DFT results

Q: What does r2SCAN meta-GGA give for a two-dimensional structure of CdSnBr<sub>6</sub>?
A: The ionization energy is 7.58 eV.

Q: What does r2SCAN+D3(BJ) give for a sheet of Bi2Te3?
A: The ionization energy is 5.58 eV.

Task: estimate the r2SCAN meta-GGA result for a two-dimensional structure of WSSe (+1.6% in-plane biaxial strain) (remark: doubtful).
Answer: ionization energy 5.86 eV

Task: estimate the DFT-LDA result for a sheet of TiPt2S2Se4 (+2% uniaxial strain along a shortest lattice vector, other dimensions held) (remark: doubtful).
Answer: ionization energy 5.93 eV

Q: What does WC give for a sheet of NiO2 (+1.5% biaxial strain in its plane)?
A: The ionization energy is 8.05 eV.

Task: estimate the DFT (PBE) result for a two-dimensional structure of ordered PdTe<sub>0.5</sub>Se<sub>0.5</sub>S (remark: doubtful).
Answer: ionization energy 5.22 eV

Q: What does DFT (PBEsol) give for a sheet of AlNbAs2Br2 (+0.8% biaxial strain in its plane) (remark: doubtful)?
A: The ionization energy is 5.51 eV.

Q: What does PBE+D3(BJ) give for a two-dimensional structure of Sn<sub>3</sub>S<sub>4</sub>Se<sub>2</sub> (in-plane uniaxial ε = -0.75%, ⊥ shortest lattice translation)?
A: The ionization energy is 6.14 eV.